DFT results

Formula, Space group, Method, Remark, Mixing enthalpy with respect to I4̄ CdIn₂Se₄ and I4̄ CdIn₂S₄ [meV per atom]
CdIn2SeS3, P1, rSCAN, doubtful: it includes the strain energy of another functional's geometry, 1.718